Calculated properties

ωB97X-D3(BJ) gives gaseous Mg(SiH3)Cl⁻ (doublet, anion of: chloro(silyl)magnesium) a R_Mg–Si of 2.644 angstrom, a R_Mg–Cl of 2.310 angstrom and a chlorine–magnesium–silicon angle of 117 degrees.